a-SiO$_{2}$ (4.1 OH/nm²), etch step (*O)2Si(OH)2 + H2O(g) + H2O(g) → (*O)Si(OH)3 + *OH + H2O(g) (H2O breaking the Si-O back bond, with a second H2O as the proton's relay; once the site has reacted with 1 H2O), Si center with Si-O distances of 1.61, 1.63, 1.63 and 1.63 Å before reaction, 1.63 Å bond cleaved, 1.45 nm² simulation cell by HSE06-D3(BJ)//r²SCAN+rVV10 (remark: not checked against measurements; one patch of a glass that a learned potential made; one site of one small amorphous model; the surface is metastable, as it has a lower form) => ΔE$_{ads}$ of the co-adsorbed reactant pair (negative if favorable) -1.37 eV, reaction energy from separated reactants to separated products -0.24 eV, reaction energy ΔE at the most favourable site found (isolated reactants to isolated products) -0.33 eV, reaction energy from separated reactants to adsorbed products -0.72 eV, desorption energy E$_{des}$ of the volatile product 0.48 eV